Simulation summary

| crystal | space group | system | functional | remark | result | experiment |
|---|---|---|---|---|---|---|
| RbKAgAs | P2_1/m, No. 11 | - | PET-OMat-S (machine-learned potential) | - | compression modulus 17 GPa | - |
| Ca2TaHfO6 | R3 | - | DFT (PBEsol) | - | atomic volume 13 Å³ per atom | - |
| R-niobia | C2/m, No. 12 | uniaxial [001] strain of +2.4% | DFT (r2SCAN) | doubtful | reciprocal of the direction-averaged inverse hole effective mass 1.980 m₀ | - |
| Sc4TiCd5 | P4/mmm | -1% biaxial strain in the (110) plane | DFT (r2SCAN) | - | DOS near EF (about ±0.2 eV) 0.773 states/eV per atom; spin polarisation of the electronic states near the Fermi level 4.22 %; largest local magnetic moment (spin contribution) 1.121 μB | - |
| Sr2PI | R-3m | on the lattice of Sr2AsI | mBJ | - | electron effective mass m* 0.55 m₀ | - |
| In4GaN4As | I-4m2, No. 119 | - | DFT (PBEsol) | - | DOS near EF (about ±0.2 eV) 0.157 states/eV per atom | - |
| paraelectric barium monoaluminate | - | (0001) biaxial strain, ε = -2.4% | HSE06+BSE | - | index of refraction n at a wavelength of 589 nm accounting for electron-hole attraction 1.800 | unstrained BaAl2O4 (P63): refractive index 1.683 (at 589 nm) |
| Cu2CdZrTe4 | Aem2, No. 39 | - | DFT (PBEsol) | - | atomic volume 29 Å³ per atom | - |
| Cu2HgSnS4 | I-42m | -2% biaxial strain in the (001) plane | PBEsol+D3(BJ) | - | energy relative to the unstrained structure 3.524 meV atom⁻¹; avg. in-plane stress (+ = tension) -1.378 GPa | - |
| LaCoPb2 | Cmcm, No. 63 | - | MS2 | doubtful: it includes the strain energy of another functional's geometry | formation enthalpy -0.3 eV/atom | - |
| Ti6CrSb2 | Amm2, No. 38 | under 3 GPa | r²SCAN-L | doubtful: the average over energy may be far from the value at the Fermi level itself, and can even change the other way | DOS near EF (about ±0.2 eV) 1.061 states/eV per atom | - |
| GaSb3P3As | Pm | - | DFT (PBEsol) | - | average Sb-site bond length (4 nearest neighbors) 2.722 Å | - |
| AgY3As2Te2 | P-4m2, No. 115 | - | DFT (r2SCAN) | - | formation enthalpy -1.1 eV/atom | - |
| β-tungstic oxide | Pbcn, No. 60 | under uniaxial strain of +3.6% in the [001] direction, other dimensions fixed | PET-OMat-S (machine-learned potential) | doubtful | energy relative to the unstrained structure 12.44 meV atom⁻¹; uniaxial stress (+ tensile, − compressive) 6.513 GPa | - |
| Pb7S5Se2 | R-3m, No. 166 | - | DFT (r2SCAN) | - | computed band gap Eg 0.7 eV | - |
| RuAl2 | Fddd | +3.6% uniaxial strain along [010], other dimensions held | AM05 | - | energy relative to the unstrained structure 17.16 meV atom⁻¹; uniaxial stress (+ tensile, − compressive) 10.62 GPa | - |